Q: What does transition-state theory on r2SCAN+rVV10 give for tricarbonyl(2,3-dimethylbutadiene)ruthenium adsorbed on a full inhibitor layer of ethanol (bound by EtOH → C2H5O* + ½ H2; 5.7 per nm²) on bare Ru(0001) (1.57 nm² cell, gas at 10 Pa) (remark: not checked against measurements; with estimated vibrations)?
A: The log10 θ_mol,eq (fractional, non-reactive) at 250 °C is -10.7.

Task: estimate the transition-state theory on optB88-vdW//r2SCAN+rVV10 result for tetrakis(dimethylamido)zirconium adsorbed on a full inhibitor layer of aniline (bound by aniline → C6H6N* + ½ H2; 2.0 per nm²), less one molecule per cell, on clean tungsten (110) surface (1.48 nm² surface unit cell, gas-phase pressure of 10 Pa) (remark: not checked against measurements; with estimated vibrations).
Answer: log10 θ_mol,eq (fractional, non-reactive) at 250 °C 0.0

Task: estimate the transition-state theory on optB88-vdW//r2SCAN+rVV10 result for MoO2Cl2 adsorbed on a full inhibitor layer of butylamine (bound by BuNH2 + OH* → C4H10N* + H2O; 3.6 per nm²) on amorphous Al2O3 with 7.2 OH per nm² (1.11 nm² cell, gas at 10 Pa) (remark: not checked against measurements; one patch of a glass that a learned potential made; the slab has a lower form; with estimated vibrations).
Answer: log10 θ_mol,eq (fractional, non-reactive) at 400 °C -6.3

Q: What does transition-state theory on rev-vdW-DF2//r2SCAN+rVV10 give for (cyclopentadienyl)tris(dimethylamido)hafnium adsorbed on a full inhibitor layer of 1,2,4-triazole (bound by triazole + OH* → C2H2N3* + H2O; 3.4 per nm²), less one molecule per cell, on amorphous SiO2 with 4.1 OH per nm² (1.45 nm² cell, gas at 10 Pa) (remark: not checked against measurements; one patch of a glass that a learned potential made; the slab has a lower form; with estimated vibrations)?
A: The log10 θ_mol,eq (fractional, non-reactive) at 250 °C is -7.9.

Task: estimate the transition-state theory on optB88-vdW//r2SCAN+rVV10 result for bis(2,4-dimethylpentadienyl)ruthenium adsorbed on bare TiSi2 (C54) (001) (1.57 nm² surface unit cell, gas-phase pressure of 10 Pa) (remark: not checked against measurements; crowded by its periodic images; includes a rearrangement of the surface; the adsorbed molecule has a nearly broken bond; the slab has a lower form).
Answer: log10 θ_mol,eq (fractional, non-reactive) at 250 °C 0.0

Task: estimate the transition-state theory on ωB97M-V//r2SCAN+rVV10 result for PH3 adsorbed on Si(110) surface with each topmost Si atom capped by one hydrogen atom (1.25 nm² surface unit cell, gas-phase pressure of 10 Pa) (remark: not checked against measurements).
Answer: log10 θ_mol,eq (fractional, non-reactive) at 250 °C -8.1

Q: What does transition-state theory on rev-vdW-DF2//r2SCAN+rVV10 give for aniline adsorbed on amorphous InGaZnO4 with 6.9 OH per nm² (1.16 nm² cell, gas at 10 Pa) (remark: not checked against measurements; one patch of a glass that a learned potential made; the slab has a lower form)?
A: The log10 θ_mol,eq (fractional, non-reactive) at 250 °C is -5.8.

Task: estimate the transition-state theory on r2SCAN+rVV10 result for PCl3 adsorbed on amorphous Si3N4 film surface with NH2 and NH site densities of 4.3 and 4.3 nm⁻², respectively (1.16 nm² surface unit cell, gas-phase pressure of 10 Pa) (remark: not checked against measurements; one patch of a glass that a learned potential made; the adsorbed molecule has a nearly broken bond; the slab has a lower form).
Answer: log10 θ_mol,eq (fractional, non-reactive) at 250 °C -5.1